First-principles data

[GAM] Ba2V2Se2OF2 in I4/mmm, #139 (remark: not the ground state; doubtful): density of electronic states g(E) within roughly 0.2 eV on either side of the Fermi level = 0.506 states/eV per atom
[BLYP] Ca2AgAl7 in P4mm, #99: density of electronic states g(E) within roughly 0.2 eV on either side of the Fermi level = 0.225 states/eV per atom